DFT results

[revTPSS] TaZr2C3 in I4/mmm, on the lattice of TaZr2N3: density of states within about 0.2 eV of the Fermi level = 0.228 states/eV per atom
[PBE] PbCdS2 in P4/mmm: density of states within about 0.2 eV of the Fermi level = 0.137 states/eV per atom